crystal & symmetry & system & theory & atomic volume [A^3/atom] \\
\hline
BaSrPdAl & R3m & - & r2SCAN+SOC & 36.9 \\
cubic BaRaCaSeO6 & #216 & - & DFT-PBEsol & 13.9 \\
orthorhombic CaAuLi & #44 & under an applied pressure of 4.5 GPa & BEEF-vdW & 20.8 \\
tetragonal Si3Ge2Sn & #119 & under an applied pressure of 2 GPa & TM & 22.1 \\
chalcopyrite CdSiAs2 & I-42d & - & mBEEF & 23.9 \\
hexagonal Ta2VC & #194 & - & DFT-r2SCAN & 14.1 \\
tetragonal Sc3HfCu2 & #123 & - & optB88-vdW & 19.1 \\
orthorhombic V2TiMoS8 & #25 & - & r2SCAN+D3(BJ) & 17.8 \\
RuWO5 & Amm2 & - & DFT-PBEsol & 12.8 \\
cubic BaLaSn2O6 & #225 & - & DFT-PBEsol & 14.4 \\
tetragonal Cd2SnGeP4 & #82 & - & DFT-r2SCAN & 24.0 \\
trigonal SrMg2H6 & #162 & - & r2SCAN+D4 & 12.8 \\
tetragonal Ti2Ag & #139 & - & DFT-HSE06 & 17.1 \\
Ca2Cu2NAs & P-6m2 & - & DFT-PBEsol & 16.5 \\
tetragonal SrCa2NP & #123 & - & DFT-r2SCAN & 22.6 \\
trigonal TaVN2 & #150 & - & SG4 & 10.2 \\